Computed values

Compound	Symmetry	Case	Method	Result
WMo2Co2	I4mm	(110) surface, 10.9 Å film	r2SCAN meta-GGA	computed band-gap energy 0.00 eV
VO(001) slab	P4/nmm	d_slab = 17.9 Å	DFT (PBEsol)	mean distance to the closest neighbouring atom 1.998 Å; film thickness (nucleus to nucleus) 16.58 Å; minimum interatomic distance 1.961 Å